{"formula": "Sr3ZnON2", "sg": "P4/mmm", "xc": "r2SCAN", "density ρ [g/cm^3]": 4.79, "energy above the convex hull of competing phases [meV per atom]": 10}
{"formula": "Ga2AlN3", "sg": "Cmc2_1", "xc": "r²SCAN+rVV10", "heat of formation [eV atom⁻¹]": -1.0}
{"formula": "BaAlGe", "sg": "P-6m2", "xc": "r2SCAN", "root mean square Fermi velocity [10⁵ m/s]": 5.34, "intraband plasma frequency for a-axis polarisation [eV]": 3.85, "ω_p (E ∥ b) [eV]": 3.85, "c-axis plasma frequency [eV]": 2.47}
{"formula": "Zr3Al3C5", "sg": "P63/mmc", "xc": "PBEsol", "bulk modulus K [GPa]": 206, "lab value": "bulk modulus 202 GPa (ceramic)"}
{"formula": "AgMg2InS4", "sg": "Pmn2_1", "case": "temperature: 300, mass of: Ag, mass: 63.5", "xc": "Boltzmann equation in r²SCAN, with Ag's mass set to 63.5", "relative coherence contribution to the lattice thermal conductivity at 300 K (BTE, r2SCAN, one element's mass changed) [%]": 4.54, "four-phonon contribution to the total scattering rate of heat-carrying phonons at 300 K with one element's mass modified (BTE, r2SCAN) [%]": 21.3, "mean free path Λ_50 at which the normalized cumulative κ_lat reaches 0.5 (r²SCAN BTE, one element's mass modified, T = 300 K) [nm]": 93.7, "r2SCAN phonon thermal conductivity in the a direction at 300 K from Boltzmann transport theory with one element's mass artificially altered [W m-1 K-1]": 3.82, "b-axis lattice thermal conductivity at 300 K (BTE, r2SCAN) with the atomic mass of one element changed [W m-1 K-1]": 3.05, "c-axis lattice thermal conductivity at 300 K from the Boltzmann transport equation in r2SCAN with the atomic mass of one element altered [W m-1 K-1]": 3.55}
{"formula": "AuInSe2", "sg": "I-42m", "xc": "DD-r²SCANH with spin-orbit coupling", "calculated energy gap [eV]": 2.6}
{"formula": "CrRh3", "sg": "P-6m2", "xc": "r2SCAN", "density ρ [g/cm^3]": 11.06, "energy above the convex hull of competing phases [meV per atom]": 107, "crystal binding energy relative to isolated atoms [eV atom⁻¹]": 5.00, "electronic DOS g(E_F) [per eV per atom]": 1.26}
{"formula": "delafossite CuGaO2", "sg": "R-3m", "xc": "Boltzmann equation in r²SCAN", "wave-like tunneling fraction of the lattice thermal conductivity at 300 K from the Boltzmann transport equation with r2SCAN [%]": 0.46, "κ_L,max/κ_L,min at 300 K (r2SCAN, BTE)": 1.85, "r2SCAN BTE phonon thermal conductivity κ_ph in the direction of poorest heat conduction at 300 K [W m-1 K-1]": 23.65, "average relative linewidth ⟨Γ/ω⟩ at 300 K from the r2SCAN phonon Boltzmann equation [%]": 1.58, "mean phonon thermal conductivity at 300 K calculated with the r2SCAN functional [W m-1 K-1]": 30.4}